1. ammonium azide [#53]: r2SCAN+rVV10 mean atomic volume 8.7 Å³/atom
2. Ba6In2Ga [P42/mnm]: r²SCAN formation enthalpy -0.37 eV/atom
3. Li4MnTaO6 [C2]: HSE largest magnitude of the magnetisation integrated over one Mn-centred atomic sphere 3.30 Bohr magnetons
4. Cu2Ga4Zr3 [#12]: r²SCAN 4d-projected local density of states at the Fermi level per eV per zirconium atom 0.76, 3d-projected local density of states at the Fermi level per eV per copper atom 0.12, 4s-projected local density of states at the Fermi level per eV per gallium atom 0.008, 4p-projected local density of states at the Fermi level per eV per gallium atom 0.18